DFT results

Q: What does harmonic transition-state theory on rev-vdW-DF2 give for detachment of the C(CHCH3)CHCHCHCH ring from Rh(cyclo[C(CHCH3)CHCHCHCH])* on Rh(100), with both the ring and Rh remaining adsorbed (remark: this method missed its lab check on barriers; an adsorbate's ring lies on the surface, and has nearly left its metal; DFT didn't follow the whole path)?
A: The log₁₀ of the forward rate constant kf (s⁻¹) at 200 °C is 6.6, the log₁₀ of the forward rate constant kf (s⁻¹) at 300 °C is 7.6 and the log₁₀ of the forward rate constant kf (s⁻¹) at 400 °C is 8.4.

Q: What does harmonic transition-state theory on RPBE//rev-vdW-DF2 give for the reaction NH3* + O* → NH2* + OH* on Ir(111) precovered with 9.7 O per nm² (1.03 nm² cell) (remark: the layer rearranges into a higher form than its reference, and a lower one may exist; the search may have missed a lower arrangement of the layer)?
A: The 200 °C forward rate constant per site at unit coverages, log10(k/s⁻¹) is 8.0, the 300 °C forward rate constant per site at unit coverages, log10(k/s⁻¹) is 9.0, the 400 °C forward rate constant per site at unit coverages, log10(k/s⁻¹) is 9.7 and the log10(k_rev/s⁻¹) at 300 °C, per site at unit coverages is 13.1.

Task: estimate the harmonic transition-state theory on optB88-vdW//rev-vdW-DF2 result for the reaction Al(CH3)3Cl* + MoCl4* → Al(CH3)2Cl* + Mo(CH3)Cl4* on Mo(111) (remark: the same calculation in rev-vdW-DF2 missed its lab check on barriers; the path may rise further; the barrier may be far too high, as the path may not begin at the reactant's lowest pose; only an estimate, as no saddle converged; further bonds break past the saddle).
Answer: 200 °C forward rate constant per site at unit coverages, log10(k/s⁻¹) 6.6, 300 °C forward rate constant per site at unit coverages, log10(k/s⁻¹) 7.6, 400 °C forward rate constant per site at unit coverages, log10(k/s⁻¹) 8.2 and log10(k_rev/s⁻¹) at 300 °C, per site at unit coverages -2.5

Task: estimate the harmonic transition-state theory on optB88-vdW//rev-vdW-DF2 result for the breakup of surface-bound CH3OH into adsorbed CH3 and OH fragments on the (10-15) face of ruthenium already carrying 8.9 CO per square nanometer (cell cross-section 1.35 nm^2) (remark: the same calculation in rev-vdW-DF2 missed its lab check on clean surfaces' barriers; the layer rearranges into a higher form than its reference, and a lower one may exist; the search may have missed a lower arrangement of the layer).
Answer: log₁₀ of the forward rate constant kf (s⁻¹) at 200 °C -1.4, log₁₀ of the forward rate constant kf (s⁻¹) at 300 °C 1.2, log₁₀ of the forward rate constant kf (s⁻¹) at 400 °C 3.1, log10(k_rev/s⁻¹) at 300 °C, per site at unit coverages -2.4 and log10 γ (reaction probability per gas-phase collision with the surface, no blocking by the layer, 300 °C) -8.5